Computed values

Task: estimate the r2SCAN+rVV10 result for a Hf5Te4(100) [I4/m]/GdNbO4(010) [C2/c] stack.
Answer: shortest distance across the interface 2.13 Å and interface dipole Δ -0.13 eV

Q: What does r2SCAN+rVV10 give for a GeSb2Te4(0001) [R-3m]/Si(111) [Fd-3m] stack?
A: The shortest distance across the interface is 2.66 Å.

Task: estimate the r2SCAN+rVV10 result for an Al(100) [Fm-3m]/FeGa3(001) [P42/mnm] stack.
Answer: shortest distance across the interface 2.41 Å and interface dipole Δ -0.04 eV

Q: What does r2SCAN+rVV10 give for a CuTe(001) [Pmmn]/Sb2Se3(101) [Pnma] stack?
A: The shortest distance across the interface is 3.56 Å and the interface dipole Δ is -0.12 eV.

Task: estimate the r2SCAN+rVV10 result for a Ni2Si(101) [Pnma]/MoS2(0001) [R3m] stack.
Answer: shortest distance across the interface 2.13 Å and interface dipole Δ 0.06 eV

Task: estimate the r2SCAN+rVV10 result for a Pd(111) [Fm-3m]/BN(0001) [P63/mmc] stack.
Answer: shortest distance across the interface 2.84 Å and interface dipole Δ 1.17 eV

Q: What does r2SCAN+rVV10 give for a PtSn2(110) [Fm-3m]/AgAlTe2(101) [I-42d] stack?
A: The shortest distance across the interface is 2.69 Å and the interface dipole Δ is -0.14 eV.

Task: estimate the r2SCAN+rVV10 result for a ZrSi2(010) [Cmcm]/SrTe(100) [Fm-3m] stack.
Answer: shortest distance across the interface 3.00 Å and interface dipole Δ 1.39 eV

Task: estimate the r2SCAN+rVV10 result for a PtCoO2(0001) [R-3m]/CdO(100) [Fm-3m] stack.
Answer: shortest distance across the interface 2.13 Å and interface dipole Δ 1.78 eV

Task: estimate the r2SCAN+rVV10 result for P213 RhSi(110) on Fm-3m LiBr(110).
Answer: shortest distance across the interface 2.86 Å and interface dipole Δ 0.51 eV

Q: What does r2SCAN+rVV10 give for a ZrTe(11-20) [P-6m2]/Y3TaO7(110) [C2221] stack?
A: The shortest distance across the interface is 2.03 Å and the interface dipole Δ is 1.26 eV.

Q: What does r2SCAN+rVV10 give for an Al(110) [Fm-3m]/SrBiO3(010) [P21/c] stack?
A: The shortest distance across the interface is 1.74 Å and the interface dipole Δ is 0.16 eV.

Q: What does r2SCAN+rVV10 give for I4/mmm Sm2O2Te(103) on Fd-3m C(100)?
A: The shortest distance across the interface is 1.40 Å.

Q: What does r2SCAN+rVV10 give for a PtGe2(010) [Pnnm]/ZrO2(11-1) [P21/c] stack?
A: The shortest distance across the interface is 1.85 Å and the interface dipole Δ is 0.63 eV.

Q: What does r2SCAN+rVV10 give for Pnma PtSi(101) on P-4m2 AlInAs2(100) [zincblende (110)]?
A: The shortest distance across the interface is 2.40 Å and the interface dipole Δ is 0.45 eV.

Q: What does r2SCAN+rVV10 give for a Cu3Al(100) [Pmmn]/CdBr2(0001) [P63mc] [4H polytype] stack?
A: The shortest distance across the interface is 3.14 Å and the interface dipole Δ is 0.49 eV.